Calculated properties

amorphous Al$_{2}$O$_{3}$ sandwiched between Mo(110) electrodes with 6.2 additional O atoms/nm², added Si atom (bonded to 8 Mo at 2.50 to 2.96 Å; 0.3 Å into the electrode from the electrode's outer plane) at Si on Mo's site (0.3 Å into the electrode from the electrode's outer plane) in a stack / r²SCAN (remark: one small model of the interface; the stack has a lower, rebuilt form) / Bader charge on Si in the ground state -0.35 e